Calculated properties

Hg₂Se₃Sn₂Te (Pmmm) | LDA (remark: doubtful: it includes the strain energy of another functional's geometry) | formation enthalpy: -0.19 eV atom⁻¹
Ga₂InN₄Sc (P4̄2m), +1% uniaxial strain along [100] | GFN1-xTB (tight binding) | energy relative to the unstrained structure: 0.292 meV/atom | uniaxial stress (+ tensile, − compressive): 0.792 GPa
HfN (P6₃/mmc), at 5 GPa | GGA-PBEsol | relative volume change: -1.671 %
Mo2S3Se (R3m), -3% biaxial strain in the (0001) plane | MACE-MPA-0+D3(BJ) (machine-learned potential) | volume per atom: 17.5 A^3/atom
BaMgSe₂ (R3̄m) | GGA-PBEsol | volume per atom: 27.2 A^3/atom
Co₂Ge₄IrPd (Pm) | PET-OMat-S (machine-learned potential) | bulk modulus B: 144 GPa
InGaAlAs3 (Cm), +1% uniaxial strain along [001], other dimensions held | GFN1-xTB (tight binding) | energy relative to the unstrained structure: 0.579 meV/atom | uniaxial stress (+ tensile, − compressive): 0.772 GPa
K₂NbO₆Ta (Pm) | rev-vdW-DF2 | theoretical band gap: 1.99 eV [measured: KTa0.5Nb0.5O3 (alloy): band gap 3.6 eV]
Mo₃S₈W (Imm2) | rev-vdW-DF2 | mass per unit volume: 5.635 g/cm^3 | average distance from each atom to its closest neighbor: 2.410 angstrom | cell length a: 3.168 angstrom | b: 24.68 angstrom | c-axis length: 5.488 angstrom | average nearest-neighbor distance at the 3-coordinate S site: 2.411 angstrom
FeBrCl, sheet, on the lattice of CuBrCl | GGA-PBEsol | DOS within ~0.2 eV of E_F: 1.085 states/eV per atom | spin polarization near E_F: -100 % | largest on-site spin moment: 3.416 μ_B
wurtzite GaN (P6₃mc), +1% biaxial strain in the (0001) plane | RPBE+D3 | energy relative to the unstrained structure: 2.642 meV/atom | average in-plane normal stress (+ tensile, − compressive): 3.805 GPa
AlSb, sheet | GGA-PBE | average distance from each atom to its closest neighbor: 2.574 angstrom | thickness excluding van der Waals radii: 0.000 angstrom | cell length a: 4.458 angstrom | average nearest-neighbor distance at the 3-coordinate Sb site: 2.574 angstrom